Computed values

Q: What does r2SCAN give for Ga migration by the vacancy mechanism in CoSi2 (Fm-3m) (on Si's site, paired with a vacancy of Si) (remark: a structure wasn't relaxed in its final electronic state)?
A: The net Bader charge of the Ga atom in the transition state is 0.40 e, the magnetic moment of Ga at the transition state is 0 μ_B, the defect relaxation volume in the saddle-point configuration is 1.6 Å3, the minimum Ga-Co distance at the transition state is 2.40 angstrom and the minimum Ga-Si distance at the transition state is 2.57 angstrom.

Q: What does r2SCAN give for a Ga_Hf-La_Hf pair in ordered Hf₀.₅Zr₀.₅O₂ (Pc, no. 7) (polar orthorhombic phase, Hf and Zr in alternate (001) planes, charge -2, atom: Ga with 5 O at 1.91 to 2.29 Å, part of the defect)?
A: The ground-state Bader charge of Ga is 1.96 e.